Computed values

Q: What does a mean-field microkinetic model on rev-vdW-DF2 (worse than guessing on published processes) give for thermal ALD of Rh on Rh(211) using Rh(acac)3 and NH3 (doses: 10 Pa for 2 s then 100 Pa for 10 s, with 5 s purges, acac: acetylacetonate) (remark: this model missed its lab check; every site acts as a step edge in the model; the model has no sink for the precursor's carbon, so any that stays limits growth; saturation is unsure, as dense layers rebuild the surface; the precursor may go on decomposing, so the real window may end far lower; the film may be impure)?
A: The lower bound of the atomic layer deposition temperature window, scanned over 50–400 °C is 350 °C.

Q: What does a mean-field microkinetic model on optB88-vdW//rev-vdW-DF2 (worse than guessing on published processes) give for thermal-mode ALD Ru on Ru(10-15) (precursor: Ru(Me-amd)2(CO)2, co-reactant: HCOOH) (doses: 10 Pa for 2 s then 100 Pa for 10 s, with 5 s purges, Me-amd: N,N'-dimethylacetamidinate) (remark: this model missed its lab check; every site acts as a step edge in the model; the precursor already loosens a ligand as it lands; the model has no sink for the precursor's carbon, so any that stays limits growth; near this end, growth that counts as self-limited may still rise with the dose)?
A: The lower bound of the atomic layer deposition temperature window, scanned over 50–400 °C is 175 °C.